First-principles data

BaSe (R3m) / r2SCAN / lowest optical phonon at the zone centre (negative if imaginary): 65.43 cm⁻¹ / mean lattice thermal conductivity at 300 K: 3.540 W/(m K) / lattice thermal conductivity across the c axis at 300 K: 3.608 W/(m K) / lattice thermal conductivity along the c axis at 300 K: 3.405 W/(m K) / mean lattice thermal conductivity at 300 K with a single isotope of each element: 3.592 W/(m K)
MgCd2WO6 (R3, no. 146), [0001], [11-20] shear strain component = +4.5% / PBEsol / lowest optical phonon at the zone centre (negative if imaginary): 41.48 cm⁻¹ / mean electronic relative permittivity: 5.523 / long-wavelength refractive index (mean over directions): 2.350
stannite-type Cu2HgGeS4, (110) biaxial strain, ε = -0.5% / PET-OMAD-S (machine-learned potential) / lowest optical phonon at the zone centre (negative if imaginary): 40.44 cm⁻¹
La3O4Br (P4/mmm, no. 123) / PBEsol / lowest optical phonon at the zone centre (negative if imaginary): 28.58 cm⁻¹ / mean electronic relative permittivity: 4.528 / long-wavelength refractive index (mean over directions): 2.128 / birefringence (extraordinary less ordinary index): -0.167